MACE-MPA-0+D3(BJ) (machine-learned potential) gives a neutral vacant Mo site (next to 6 S) in trigonal Mo2 S3 Te1 (space group P-3m1) (36-atom host supercell, chemical potentials taken from the elemental phases) (remark: doubtful) a formation energy of 5.48 eV.
PET-MAD-S 1.6 (machine-learned potential) predicts that a neutral Cu-on-Sc antisite in orthorhombic Al3 Co1 Cu2 Sc2 Zr1 (space group Amm2) (36-atom host supercell, chemical potentials taken from the elemental phases) has a formation energy of 2.31 eV.
HSE06+D3(BJ) predicts that a neutral Cl-on-Br antisite (site 1 of 2) in ReCl2Br2 (space group Immm) (30-atom cell, from the pure elements) (remark: doubtful: it includes the strain energy of another functional's geometry) has a formation energy of -0.16 eV.
HSE gives a neutral In-on-Ir antisite in orthorhombic In4 Ir2 Y5 (space group Pbam) (44-atom host supercell, chemical potentials taken from the elemental phases) (remark: doubtful: it includes the strain energy of another functional's geometry) a formation energy of 1.18 eV.
SevenNet-l3i5 (machine-learned potential) gives a neutral vacant Na site in trigonal As2 Na2 Th1 (space group P-3m1) (45-atom host supercell, chemical potentials taken from the elemental phases) a formation energy of 0.88 eV.
LDA predicts that a neutral vacant Na site (next to 3 S and 3 Se) in trigonal Na2 Nb2 S1 Se3 (space group P3m1) (32-atom host supercell, chemical potentials taken from the elemental phases) (remark: doubtful: it includes the strain energy of another functional's geometry) has a formation energy of 1.40 eV.
r²SCAN gives a neutral Co-on-Ga antisite in Fe3Co3Ga2 (space group Pmmm) (32-atom cell, from the pure elements) a formation energy of 0.20 eV.
GGA-PBEsol predicts that a neutral N interstitial in Sc3InAl2N6 (space group Pmmm) (48-atom cell, from the pure elements) has a formation energy of 2.37 eV.
r²SCAN gives a neutral vacant Se site (site 1 of 2) in rhombohedral Pd3 Se4 (space group R-3m) (28-atom simulation cell, Pd-rich chemical potentials) (remark: doubtful: it includes the strain energy of another functional's geometry) a formation energy of 0.90 eV.
PET-OMat-S (machine-learned potential) gives a neutral vacant Cu site (site 1 of 2) in monoclinic Cl3 Cu1 Rb1 (space group C2/c) (40-atom host supercell, chemical potentials taken from the elemental phases) a formation energy of 1.80 eV.
HSE gives a neutral vacant Ni site (10-fold site) in orthorhombic Ni8 Sb1 Sn2 (space group Immm) (33-atom host supercell, chemical potentials taken from the elemental phases) (remark: doubtful: it includes the strain energy of another functional's geometry) a formation energy of 0.62 eV.
HSE gives a neutral vacant Rb site in tetragonal Br4 Cl2 Ni1 Rb2 (space group I4/mmm) (36-atom host supercell, chemical potentials taken from the elemental phases) (remark: doubtful: it includes the strain energy of another functional's geometry) a formation energy of 5.30 eV.
PET-OMat-S (machine-learned potential) gives neutral H in an interstitial position in orthorhombic Au2 Ca1 (space group Imma) (24-atom simulation cell, Ca-rich chemical potentials) a formation energy of 0.32 eV.
HSE predicts that a neutral Sb interstitial in Al8P6AsSb (space group Amm2) (32-atom cell, from the pure elements) (remark: doubtful: it includes the strain energy of another functional's geometry) has a formation energy of 4.31 eV.
GGA-PBEsol gives a neutral Ga vacancy (site 7 of 8) in Ga8P2As3Sb3 (space group P3m1) (48-atom cell, from the pure elements) a formation energy of 3.44 eV.
r²SCAN gives a neutral vacant O site (site 1 of 4) in hexagonal Ge1 O8 Sn6 (space group P63mc) (30-atom host supercell, chemical potentials taken from the elemental phases) a formation energy of 3.98 eV.